Q: What does RPBE//rev-vdW-DF2 give for the elementary step CH3C(CH2)N* + * → CH2C(CH2)N* + H* on TaSi2(10-12) with Si termination (remark: not checked against measurements; the surface itself rearranges)?
A: The reaction energy (each species adsorbed separately) is 0.30 eV.

Task: estimate the RPBE//rev-vdW-DF2 result for the reaction Ru(C6H6)(chd)* → Ru(cyclo[CH2CHCHCHCHCH])(C6H6)* + H* on Ru(0001) precovered with 7.5 O per nm² (1.59 nm² cell, chd: 1,3-cyclohexadiene) (remark: the reactant is unbound in this method, so this means little).
Answer: activation barrier from the adsorbed reactant 0.99 eV

Task: estimate the RPBE on r2SCAN geometries result for an added Ir atom in a-TaN (geometry-optimized from the largest cavities, site average) (remark: the same calculation in r2SCAN missed its lab check; a learned potential made the glass; other atoms move most in some hops; the glass settled further at some sites; single hops understate the barrier to diffusion).
Answer: barrier of the easiest single hop 1.63 eV and solution energy at the easiest hop's saddle (against bulk Ir) 2.40 eV

Task: estimate the ωB97M-V/SMD//B3LYP-D4 with 12 explicit outer waters result for the reaction [Cu(H2O)6]²⁺ + C4H5NO4²⁻ ⇌ [Cu(C4H5NO4)(H2O)3] + 3 H2O in aqueous solution (ligand, in any protonation state: iminodiacetate) (remark: this method missed its lab check; the method's mean absolute error on like measurements is 1.8 log units; a structure keeps a stray imaginary mode).
Answer: log10 of the binding constant at 25 °C 16.5 and standard Gibbs energy of reaction at 25 °C -94.2 kJ/mol